{"compound": "SrZn3", "space_group": "Pmmn", "method": "r2SCAN", "unscreened plasma energy of the conduction electrons [eV]": 5.41, "lowest of the three principal unscreened plasma energies [eV]": 2.61, "lowest volume plasmon energy E_p [eV]": 10.19, "plasmonic quality factor −ε_1/ε_2 at 633 nm": 0.82, "percentage of solar radiation absorbed by an opaque slab [%]": 31, "daylight transmittance of a 10 nm film [%]": 38}
{"compound": "LaSn2S4", "space_group": "Cmcm", "method": "r2SCAN+rVV10", "unscreened plasma energy of the conduction electrons [eV]": 2.45, "lowest of the three principal unscreened plasma energies [eV]": 1.88, "lowest volume plasmon energy E_p [eV]": 0.99, "transparency bandwidth above the plasmon resonance [eV]": 0.00, "percentage of solar radiation absorbed by an opaque slab [%]": 67, "daylight transmittance of a 10 nm film [%]": 40}
{"compound": "NbV2Si", "space_group": "Cmcm", "method": "r2SCAN", "unscreened plasma energy of the conduction electrons [eV]": 3.38, "lowest of the three principal unscreened plasma energies [eV]": 3.29, "lowest volume plasmon energy E_p [eV]": 20.36, "percentage of solar radiation absorbed by an opaque slab [%]": 43, "daylight transmittance of a 10 nm film [%]": 19, "hyperbolic bandwidth [eV]": 0.00}
{"compound": "La2PtCu2", "space_group": "C2/m", "method": "r2SCAN", "unscreened plasma energy of the conduction electrons [eV]": 2.93, "lowest of the three principal unscreened plasma energies [eV]": 2.63, "lowest volume plasmon energy E_p [eV]": 11.56, "plasmonic quality factor −ε_1/ε_2 at 633 nm": 0.47, "percentage of solar radiation absorbed by an opaque slab [%]": 41, "daylight transmittance of a 10 nm film [%]": 39}
{"compound": "A15 V3Au", "space_group": "Pm-3n", "method": "r2SCAN", "unscreened plasma energy of the conduction electrons [eV]": 2.38, "lowest volume plasmon energy E_p [eV]": 14.12, "percentage of solar radiation absorbed by an opaque slab [%]": 38, "daylight transmittance of a 10 nm film [%]": 15, "avg. Im ε_inter for λ from 800 to 2500 nm": 51}
{"compound": "ScCu4Si2", "space_group": "R-3m", "method": "r2SCAN", "unscreened plasma energy of the conduction electrons [eV]": 5.36, "lowest of the three principal unscreened plasma energies [eV]": 4.54, "lowest volume plasmon energy E_p [eV]": 16.26, "plasmonic quality factor −ε_1/ε_2 at 633 nm": 0.81, "percentage of solar radiation absorbed by an opaque slab [%]": 39, "daylight transmittance of a 10 nm film [%]": 51}
{"compound": "Sc2ZrSnB", "space_group": "P4/mmm", "method": "r2SCAN", "unscreened plasma energy of the conduction electrons [eV]": 3.03, "lowest of the three principal unscreened plasma energies [eV]": 2.89, "lowest volume plasmon energy E_p [eV]": 15.70, "percentage of solar radiation absorbed by an opaque slab [%]": 52, "daylight transmittance of a 10 nm film [%]": 21, "hyperbolic bandwidth [eV]": 0.00}
{"compound": "Y2PtAg", "space_group": "Fm-3m", "method": "r2SCAN", "unscreened plasma energy of the conduction electrons [eV]": 5.22, "lowest volume plasmon energy E_p [eV]": 11.34, "plasmonic quality factor −ε_1/ε_2 at 633 nm": 1.1, "percentage of solar radiation absorbed by an opaque slab [%]": 38, "daylight transmittance of a 10 nm film [%]": 62, "avg. Im ε_inter for λ from 800 to 2500 nm": 29}